Simulation summary

According to r²SCAN molecular dynamics, one impact of a neutral 25 eV H atom on fluorinated monoclinic HfO2(-111) surface with 18.3 F atoms per nm² (normally incident, aimed 1.14 Å from F at height 1.0 Å and 1.30 Å from Hf at depth 0.5 Å, substrate temperature 0 K, depths relative to the highest substrate atom, negative above it) (remark: one trajectory, not a mean) has an increase in potential energy at t = 0.1 fs of -0.02 eV, an increase in potential energy at t = 1 fs of 0.02 eV, an increase in potential energy at t = 2 fs of 0.28 eV, an increase in potential energy at t = 2.9 fs of 1.06 eV, an increase in potential energy at t = 3.8 fs of 1.72 eV and an increase in potential energy at t = 4.8 fs of 2.28 eV. At the r²SCAN ΔSCF on r²SCAN+rVV10 geometries level, a C atom (in a molecule with no bond to the surface; bonded to H and 2 O) of intact adsorbed HCOOH on (101) surface of α-cristobalite SiO2 with a single-silanol density of 4.9 nm⁻² (adsorbed at a surface density of 0.61 × 10¹⁴ per cm²) (remark: not checked against measurements; less sure, as electrons probably drifted into a level that the hole pulls down) shows a C 1s XPS chemical shift with respect to C bound to H and 2 O in gas-phase HCOOH of -0.19 eV and a final-state (screening) part of the C 1s shift (relative to C bonded to H and 2 O in gaseous HCOOH) of -1.05 eV. According to HSE06 ΔSCF on r²SCAN geometries, an O atom (neighbours Ga at 1.81 Å (which has 4 O), Zn at 1.90 Å (4 O), Zn at 1.92 Å (4 O)) in amorphous InGaZnO4 of low density (4.75 g/cm³) (defect-free, quenched sample 5) (remark: not checked against measurements; a learned potential made the glass) has a ΔBE(O 1s) relative to the O mean in the defect-free film of 0.22 eV. According to DFT-r2SCAN, N at the (11-23)[1-100] symmetric tilt boundary in hexagonal close-packed Ru (1.21 solute atoms/nm²) (remark: this method missed its lab check) has an energy change on moving the solute from its most stable bulk Ru site to the most stable segregation site (negative if bound) of -1.55 eV.